{"compound": "a-InZnO (In:Zn = 2:1)", "system": "Zn atom (bonded to 4 O at 1.94 to 2.18 Å), defect-free, melt-quenched sample 6", "method": "HSE06 on r2SCAN geometries", "remark": "such values missed their lab check; a learned potential made the glass", "⁶⁷Zn C_Q [MHz]": 27.9}
{"compound": "a-InZnO (In:Zn = 1:1)", "system": "Zn atom (bonded to 4 O; 2.99 Å from the defect) at an O vacancy (charge 0; the missing O was bonded to 2 In and 2 Zn; nearest metals Zn at 1.7 Å, In at 1.8 Å, In at 2.1 Å, Zn at 2.3 Å and Zn at 3.0 Å)", "method": "LAK on r2SCAN geometries", "remark": "such values missed their lab check; a learned potential made the glass", "⁶⁷Zn C_Q [MHz]": 27.5}
{"compound": "amorphous In-Zn oxide (In:Zn = 1:3)", "system": "Zn atom (bonded to 4 O; 3.43 Å from the defect) at an O vacancy (charge 0; the missing O was bonded to 2 In and 1 Zn; nearest metals In at 2.0 Å, In at 2.1 Å, Zn at 2.6 Å, Zn at 2.8 Å and Zn at 3.4 Å)", "method": "LAK on r2SCAN geometries", "remark": "such values missed their lab check; a learned potential made the glass; it may ionize in a larger cell", "⁶⁷Zn C_Q [MHz]": -21.8}
{"compound": "a-GaZnO (Ga:Zn = 2:1)", "system": "Zn atom (bonded to 5 O; to 4 O without the defect; 3.10 Å from the defect) at interstitial H (charge -1; as a hydroxyl; nearest metals Ga at 2.2 Å, Ga at 2.2 Å, Zn at 2.4 Å, Ga at 2.9 Å and Ga at 3.1 Å)", "method": "r2SCAN", "remark": "such values missed their lab check; a learned potential made the glass; metals trap two of the electrons", "⁶⁷Zn C_Q [MHz]": 21.5, "ηQ": 0.85}
{"compound": "a-GaZnO (Ga:Zn = 1:2)", "system": "Zn atom (bonded to 4 O; 3.46 Å from the defect) at interstitial H (charge +1; as a hydroxyl; nearest metals Zn at 2.3 Å, Zn at 2.4 Å, Ga at 2.5 Å, Zn at 2.5 Å and Zn at 2.5 Å)", "method": "LAK on r2SCAN geometries", "remark": "such values missed their lab check; a learned potential made the glass", "⁶⁷Zn C_Q [MHz]": 5.6}
{"compound": "a-InZnO (In:Zn = 1:5)", "system": "Zn atom (neighbours O at 1.94, 2.00 and 2.01 Å; H at 1.74 Å; nearest metal Zn at 2.74 Å; 1.74 Å from the defect) at an O vacancy holding one H (charge +1; as H on metal; the missing O was bonded to 2 In and 1 Zn; nearest metals Zn at 2.0 Å, In at 2.1 Å, In at 2.5 Å, Zn at 2.8 Å and Zn at 3.2 Å)", "method": "LAK on r2SCAN geometries", "remark": "such values missed their lab check; a learned potential made the glass", "⁶⁷Zn C_Q [MHz]": 11.8, "ηQ": 0.73}
{"compound": "a-InGaZnO (In:Ga:Zn = 5:1:6)", "system": "Zn atom (bonded to 4 O; to 5 O without the defect; 3.69 Å from the defect) at an O vacancy holding one H (charge +1; as H on metal; the missing O was bonded to 4 Zn; nearest metals Zn at 1.9 Å, Zn at 1.9 Å, Zn at 1.9 Å, Zn at 2.2 Å and Ga at 3.4 Å)", "method": "LAK on r2SCAN geometries", "remark": "such values missed their lab check; a learned potential made the glass", "⁶⁷Zn C_Q [MHz]": -15.3}
{"compound": "a-GaZnO (Ga:Zn = 1:1)", "system": "Zn atom (bonded to 3 O and 1 H; to 4 O without the defect; 1.90 Å from the defect) at an O vacancy holding one H (charge -1; as H on metal; the missing O was bonded to 2 Ga and 2 Zn; nearest metals Ga at 1.1 Å, Ga at 1.7 Å, Zn at 2.3 Å, Zn at 2.4 Å and Zn at 3.5 Å)", "method": "r2SCAN", "remark": "such values missed their lab check; a learned potential made the glass; metals trap two of the electrons", "⁶⁷Zn C_Q [MHz]": 38.8, "ηQ": 0.79}
{"compound": "a-GaZnO (Ga:Zn = 1:5)", "system": "Zn atom (bonded to 4 O; 3.76 Å from the defect) at an O vacancy with one H 2.3 Å away (charge -1; as H on metal; the missing O was bonded to 1 Ga and 3 Zn; the metals nearest to the vacant site are Zn at 1.3 Å, Ga at 1.5 Å, Zn at 2.0 Å, Zn at 2.4 Å and Zn at 3.5 Å)", "method": "r2SCAN", "remark": "such values missed their lab check; a learned potential made the glass; metals trap two of the electrons, and in HSE06 such forms are almost never as stable as charge +1", "⁶⁷Zn C_Q [MHz]": 26.9, "ηQ": 0.13}
{"compound": "amorphous InGaZnO4", "system": "Zn atom (bonded to 4 O; 3.90 Å from the defect) at an O vacancy (charge +2; the missing O was bonded to 1 In and 2 Zn; nearest metals Zn at 2.0 Å, In at 2.2 Å, Zn at 2.4 Å, Ga at 2.7 Å and Ga at 2.7 Å)", "method": "LAK on r2SCAN geometries", "remark": "such values missed their lab check; a learned potential made the glass; the sign means little, as η is near 1", "⁶⁷Zn C_Q [MHz]": 22.3}
{"compound": "a-InZnO (In:Zn = 1:2)", "system": "Zn atom (bonded to 4 O; 3.68 Å from the defect) at an O vacancy with one H 2.9 Å away (charge -1; as H on metal; the missing O was bonded to 1 In and 3 Zn; the metals nearest to the vacant site are Zn at 1.5 Å, Zn at 1.6 Å, Zn at 1.9 Å, In at 2.7 Å and In at 2.9 Å)", "method": "HSE06 on r2SCAN geometries", "remark": "such values missed their lab check; a learned potential made the glass; metals trap two of the electrons, and in HSE06 such forms are almost never as stable as charge +1; the sign means little, as η is near 1", "⁶⁷Zn C_Q [MHz]": -17.5}
{"compound": "a-InGaZnO (In:Ga:Zn = 2:3:1)", "system": "Zn atom (bonded to 4 O at 1.90 to 2.14 Å), defect-free, melt-quenched sample 5", "method": "r2SCAN", "remark": "such values missed their lab check; a learned potential made the glass", "⁶⁷Zn C_Q [MHz]": -32.5, "ηQ": 0.24}
{"compound": "amorphous In-Ga-Zn oxide (In:Ga:Zn = 1:1:2)", "system": "Zn atom (bonded to 4 O; 3.44 Å from the defect) at an O vacancy (charge 0; the missing O was bonded to 2 Ga and 1 Zn; nearest metals Zn at 1.5 Å, Ga at 1.8 Å, Ga at 2.1 Å, Zn at 3.1 Å and Zn at 3.3 Å)", "method": "r2SCAN", "remark": "such values missed their lab check; a learned potential made the glass; includes a lasting rearrangement of the glass", "⁶⁷Zn C_Q [MHz]": -11.3, "ηQ": 0.71}
{"compound": "a-InZnO (In:Zn = 5:1)", "system": "Zn atom (bonded to 3 O; to 4 O without the defect; 3.83 Å from the defect) at interstitial H (charge -1; as a hydroxyl; nearest metals Zn at 2.4 Å, In at 2.6 Å, In at 2.6 Å, In at 2.7 Å and In at 2.9 Å)", "method": "r2SCAN", "remark": "such values missed their lab check; a learned potential made the glass; metals trap two of the electrons, and in HSE06 such forms are almost never as stable as charge +1; includes a lasting rearrangement of the glass", "⁶⁷Zn C_Q [MHz]": -15.5, "ηQ": 0.19}
{"compound": "a-InGaZnO (In:Ga:Zn = 2:1:1)", "system": "Zn atom (bonded to 5 O; 3.93 Å from the defect) at an O vacancy (charge +2; the missing O was bonded to 3 In and 1 Zn; nearest metals In at 2.2 Å, In at 2.4 Å, In at 2.4 Å, Zn at 2.9 Å and Ga at 3.5 Å)", "method": "LAK on r2SCAN geometries", "remark": "such values missed their lab check; a learned potential made the glass; includes a lasting rearrangement of the glass", "⁶⁷Zn C_Q [MHz]": -16.9}
{"compound": "a-InGaZnO (In:Ga:Zn = 5:1:3)", "system": "Zn atom (bonded to 4 O at 1.94 to 2.06 Å), defect-free, melt-quenched sample 6", "method": "r2SCAN", "remark": "such values missed their lab check; a learned potential made the glass", "⁶⁷Zn C_Q [MHz]": 19.6, "ηQ": 0.35}
{"compound": "a-InGaZnO (In:Ga:Zn = 1:2:1)", "system": "Zn atom (bonded to 4 O; 3.66 Å from the defect) at interstitial H (charge +1; as a hydroxyl; nearest metals Ga at 2.5 Å, Zn at 2.5 Å, Zn at 2.6 Å, In at 2.8 Å and Ga at 3.0 Å)", "method": "HSE06 on r2SCAN geometries", "remark": "such values missed their lab check; a learned potential made the glass", "⁶⁷Zn C_Q [MHz]": 12.1}
{"compound": "a-InGaZnO (In:Ga:Zn = 1:3:6)", "system": "Zn atom (bonded to 4 O; 2.59 Å from the defect) at interstitial H (charge +1; as a hydroxyl; nearest metals Ga at 2.4 Å, Ga at 2.5 Å, Zn at 2.6 Å, Zn at 2.7 Å and Ga at 2.9 Å)", "method": "r2SCAN", "remark": "such values missed their lab check; a learned potential made the glass", "⁶⁷Zn C_Q [MHz]": -15.4, "ηQ": 0.19}
{"compound": "amorphous In-Ga-Zn oxide (In:Ga:Zn = 2:1:3)", "system": "Zn atom (bonded to 4 O at 1.88 to 2.09 Å), defect-free, quenched sample 7", "method": "r2SCAN", "remark": "such values missed their lab check; a learned potential made the glass; the sign means little, as η is near 1", "⁶⁷Zn C_Q [MHz]": -23.5, "ηQ": 0.90}
{"compound": "a-InGaZnO (In:Ga:Zn = 2:1:2)", "system": "Zn atom (bonded to 4 O; 2.36 Å from the defect) at two interstitial H from a split H2 (charge 0; as one H on metal and a hydroxyl; the metals nearest to either H are In at 1.9 Å, Zn at 2.4 Å, Zn at 2.4 Å, Zn at 2.5 Å and Zn at 2.5 Å)", "method": "HSE06 on r2SCAN geometries", "remark": "such values missed their lab check; a learned potential made the glass", "⁶⁷Zn C_Q [MHz]": -13.2}
{"compound": "amorphous Ga-Zn oxide (Ga:Zn = 5:1)", "system": "Zn atom (bonded to 5 O; to 4 O without the defect; 2.50 Å from the defect) at interstitial H (charge -1; as a hydroxyl; nearest metals Zn at 2.5 Å, Ga at 2.5 Å, Ga at 2.6 Å, Ga at 2.6 Å and Ga at 2.8 Å)", "method": "HSE06 on r2SCAN geometries", "remark": "such values missed their lab check; a learned potential made the glass; metals trap two of the electrons", "⁶⁷Zn C_Q [MHz]": 19.3}
{"compound": "a-InGaZnO (In:Ga:Zn = 3:1:1)", "system": "Zn atom (with a share of the trapped electrons; neighbours O at 2.00, 2.02 and 2.07 Å; nearest metal In at 2.60 Å; 4.19 Å from the defect) at interstitial H (charge -1; as a hydroxyl; nearest metals Zn at 2.4 Å, In at 2.6 Å, Ga at 2.6 Å, In at 2.7 Å and In at 2.9 Å)", "method": "LAK on r2SCAN geometries", "remark": "such values missed their lab check; a learned potential made the glass; metals trap two of the electrons, and in HSE06 such forms are almost never as stable as charge +1; includes a lasting rearrangement of the glass; the sign means little, as η is near 1", "⁶⁷Zn C_Q [MHz]": -17.6, "ηQ": 0.92}
{"compound": "amorphous In-Ga-Zn oxide (In:Ga:Zn = 1:3:2)", "system": "Zn atom (bonded to 3 O at 1.83 to 1.99 Å), defect-free, quenched sample 8", "method": "r2SCAN", "remark": "such values missed their lab check; a learned potential made the glass", "⁶⁷Zn C_Q [MHz]": 47.6, "ηQ": 0.72}
{"compound": "a-InGaZnO (In:Ga:Zn = 3:1:2)", "system": "Zn atom (neighbours O at 1.91, 1.91 and 2.01 Å; H at 1.70 Å; nearest metal In at 2.97 Å; 1.7 Å from the defect) at interstitial H (charge -1; as H on metal; nearest metals Zn at 1.7 Å, In at 1.9 Å, In at 2.2 Å, In at 2.8 Å and In at 3.2 Å)", "method": "r2SCAN", "remark": "such values missed their lab check; a learned potential made the glass; usually not the lowest form at this charge", "⁶⁷Zn C_Q [MHz]": 24.1, "ηQ": 0.65}
{"compound": "a-InGaZnO (In:Ga:Zn = 4:1:1)", "system": "Zn atom (bonded to 5 O; 3.53 Å from the defect) at interstitial H (charge -1; as a hydroxyl; nearest metals Ga at 2.5 Å, Ga at 2.5 Å, In at 2.6 Å, In at 2.7 Å and In at 2.8 Å)", "method": "r2SCAN", "remark": "such values missed their lab check; a learned potential made the glass; the structure isn't a minimum in HSE06; metals trap two of the electrons, and in HSE06 such forms are almost never as stable as charge +1", "⁶⁷Zn C_Q [MHz]": 22.1, "ηQ": 0.81}